Calculated properties

| crystal | space group | theory | lowest ω_opt(Γ) (< 0 if imaginary) [cm-1] |
|---|---|---|---|
| Ta2Cr2C3 | C2/m | PET-OMat-S (machine-learned potential) | 133.0 |
| BiPb2ScO6 | P21/c | PBEsol | 31.25 |
| ZnScY2 | P4mm | PBEsol | 101.9 |
| CsCrVCl6 | P312 | PBEsol | 44.16 |
| W4TaTi3 | Cmm2 | MACE-MPA-0 (machine-learned potential) | 34.75 |
| Y4SiGeS2 | I-4m2 | PBEsol | 98.27 |
| MoW4Ta | P21/m | EAM (force field) | 98.96 |
| La6Te3SeS2 | C2/m | PET-MAD-S 1.6 (machine-learned potential) | 60.39 |
| Al2GaNi4Y | R-3m | PBEsol | 105.2 |
| AlNiCoTa | F-43m | SevenNet-l3i5 (machine-learned potential) | -61.34 |
| SrCaSi | F-43m | MACE-MPA-0 (machine-learned potential) | 144.3 |
| AlNb2Ta | P4/mmm | PET-MAD-S 1.6 (machine-learned potential) | 137.2 |
| AlRu4Ti5 | P4/mmm | PET-MAD-S 1.6 (machine-learned potential) | 64.40 |
| MoScC2 | P63/mmc | PBEsol | 119.0 |
| CrNi5 | P-62m | MEAM (force field) | 150.8 |
| MnRbCs2O4 | Imm2 | MACE-MPA-0 (machine-learned potential) | 34.71 |
| Ag2SbTe2Se | Cmc21 | PET-OMat-S (machine-learned potential) | 16.46 |
| Zn2ZrSc | P4/mmm | PBEsol | 139.5 |
| Sn4CuCo | R-3m | PBEsol | 73.51 |
| La2OS2 | Cmc21 | PBEsol | 76.34 |
| AlAuS2 | P42/m | MACE-MPA-0 (machine-learned potential) | 48.82 |
| NiCo2Ru | P-6m2 | PBEsol | 124.0 |
| SnHf2Se5Te | Cm | rVV10 | 38.68 |
| CdHg3ZnSe5 | Imm2 | PBEsol | 19.56 |